DFT results

## PtAl2 (Fm-3m), fluorite-type structure, in compression along [100], other stresses relaxed
r2SCAN results
remark: past the first instability in r2SCAN
transverse strain (perpendicular to the load and to [010], at 24% compressive strain): 9.7 %
transverse strain (perpendicular to the load and to [010], at 26% compressive strain): 10.4 %
transverse strain (perpendicular to the load and to [010], at 28% compressive strain): 11.2 %
transverse strain (perpendicular to the load and to [010], at 30% compressive strain): 12.1 %

## Mo (Im-3m), ordered alloy with W on 1 of 16 Mo sites, neutral Mo15W cell of symmetry Pm-3m, in tension along [100], other stresses relaxed
r2SCAN results
transverse strain (along [010], at 1% tensile strain): -0.2 %
transverse strain (along [010], at 2.5% tensile strain): -0.6 %
transverse strain (along [010], at 5% tensile strain): -1.2 %
transverse strain (along [010], at 7.5% tensile strain): -1.8 %
transverse strain (along [010], at 10% tensile strain): -2.4 %
transverse strain (along [010], at 12.5% tensile strain): -3.2 %

## RuSi (Pm-3m), under a constant hydrostatic pressure of 4 GPa, in tension along [100], other stresses relaxed, stress and strain counted from the hydrostatic state
r2SCAN results
remark: past the first instability in r2SCAN
transverse strain (along [010], at 8.8% tensile strain): -2.0 %
transverse strain (along [010], at 10% tensile strain): -2.4 %
transverse strain (along [010], at 10.9% tensile strain): -2.7 %
transverse strain (along [010], at 12.5% tensile strain): -3.3 %
transverse strain (along [010], at 15% tensile strain): -4.3 %